Computed values

When Ca2LaCu6 (P6/mmm) is calculated with r²SCAN, the formation energy is -0.11 eV per atom.
When TmTa2Fe9 (R-3m) is calculated with r²SCAN, the formation energy is -0.07 eV per atom.